DFT results

Mo2NbS8Ta [P-6m2] / PW91 / N(E) within ~0.4 eV of EF: 0.347 states/eV per atom